Calculated properties

triclinic Tl2NiPu3O12 (space group P-1) by r2SCAN+U => saturation magnetization 0.23 T
tetragonal Pt6AlSn (space group P4/mmm) by DFT-r2SCAN => Pt-5d N(EF) per eV per Pt atom 0.62, Al-3p N(EF) per eV per Al atom 0.011, Sn-5s N(EF) per eV per Sn atom 0.002, Sn-5p N(EF) per eV per Sn atom 0.016